Ti3TaSi2 in Cmmm by SevenNet-l3i5 (machine-learned potential) -> average volume per atom 15.6 Å³/atom
tetragonal Ba2Ca2SbTe2Cl in I4/mmm by DFT-PBEsol -> calculated Eg 0.52 eV
La2CoCuC in P4/mmm by SevenNet-0 (machine-learned potential) -> formation enthalpy -0.21 eV/atom
tetragonal Cd5S3Te2 in I-4m2 by MACE-MPA-0 (machine-learned potential) -> lowest zone-center optical phonon frequency (negative if imaginary) 27.22 cm^-1
monoclinic Ga2AlAsSeS2 in Cm by hybrid DFT (HSE06) -> calculated Eg 1.16 eV
Mo3Rh2Pt in P-6m2, on the lattice of Mo3Rh2Ni by PBEsol+SOC -> average DOS within approximately ±0.2 eV of the Fermi level 0.808 states/eV per atom
tetragonal CuGa3Bi2Se2 in P-4m2 by DFT-PBEsol -> average DOS within approximately ±0.2 eV of the Fermi level 0.187 states/eV per atom, G_VRH 19.98 GPa, Hill-averaged Young's modulus 53.17 GPa, c11 81.84 GPa, c12 35.61 GPa, c13 43.03 GPa
tetragonal In4PAsSb2 in P-42m by hybrid DFT (HSE06) -> calculated Eg 0.20 eV
Sr4CoAu in P4/mmm by hybrid DFT (HSE06) -> formation enthalpy -0.10 eV/atom
WZnAl2 in I-4m2, at 5 GPa by DFT (r2SCAN) -> average DOS within approximately ±0.2 eV of the Fermi level 0.119 states/eV per atom
BeHgCdSe3 in Imm2 by DFT-PBEsol (remark: without LO-TO splitting) -> ω_max(Γ) 466 cm^-1
orthorhombic CaAg2GeS4 in I222, uniaxial ε_[100] = +1.5%, ε⊥ = 0 by r2SCAN+D3(BJ) -> energy relative to the unstrained structure 1.553 meV atom⁻¹, uniaxial stress (tension positive) 1.536 GPa
rhombohedral Sr2Pd3Ge in R-3m by MACE-MPA-0 (machine-learned potential) -> c44 17.69 GPa, isotropic Poisson ratio (VRH) 0.323, polycrystalline longitudinal sound velocity 3.751 km/s, transverse wave speed cT in a polycrystalline solid 1.919 km/s, θD from elastic constants 233.5 K
monoclinic Ag4Ti2SeSTe4 in Cm by BEEF-vdW -> average volume per atom 30.2 Å³/atom
WMoS2Se2 in P-6m2 by optB88-vdW -> lowest zone-center optical phonon frequency (negative if imaginary) 25.39 cm^-1
tetragonal WCo3Cu2 in P4/mmm by DFT-PBEsol -> average DOS within approximately ±0.4 eV of the Fermi level 1.215 states/eV per atom, spin polarization P close to the Fermi level -32.86 %, max. Γ phonon freq. (computed cell) 277.1 cm^-1, largest on-site spin moment 1.663 Bohr magnetons